[RPBE//rev-vdW-DF2] reaction Ru(Cp)* + O* → Ru* + cyclo[CH(O)CHCHCHCH]* on Ru(0001) (remark: this method puts whole depositions too far uphill): ΔrE for separately adsorbed species = 1.96 eV